DFT results

Compound  Space group  System  Functional  Result
tantalum titanium silicide (TaTiSi4)  P2/c  +1.5% biaxial strain parallel to (100)  r2SCAN+SOC  DOS near E_F (about ±0.4 eV) 0.284 states/eV per atom
CuSTeY  P21/c  [010], [100] shear strain component = +0.75%  HSE06  calculated energy band gap 1.2 eV